Calculated properties

[HSE06] CaNiIn2 (Cmcm), (001) surface, 15.0 Å film: theoretical band gap = 0.00 eV
[HSE12s] (110)-oriented tetragonal ZrTaIr2 surface (P4/mmm), 6.3 Å thick: theoretical band gap = 0.00 eV
[sX-LDA] monoclinic Cu2Ga2SeTe3 (Cm): theoretical band gap = 0.51 eV
[r2SCAN] (11-20)-oriented rhombohedral ZrTiAs2 surface (R3m), 5.5 Å thick: theoretical band gap = 0.00 eV